DFT results

Crystal	Case	Method	Remark	¹¹⁵In NQCC (C_Q) [MHz]	Asymmetry η_Q of the quadrupole coupling tensor
non-crystalline In–Ga–Zn oxide with [In]:[Ga]:[Zn] = 2:2:1	In atom (with a share of the trapped electrons; neighbours O at 2.11, 2.17 and 2.19 Å; nearest metal In at 2.91 Å; 3.69 Å from the defect) at interstitial H (charge -1; as a hydroxyl; nearest metals Zn at 2.5 Å, Ga at 2.5 Å, In at 2.8 Å, Zn at 2.8 Å and In at 3.0 Å)	LAK on r2SCAN geometries	such values missed their lab check, which had only other elements; a learned potential made the glass; metals trap two of the electrons, and in HSE06 such forms are almost never as stable as charge +1	271	0.36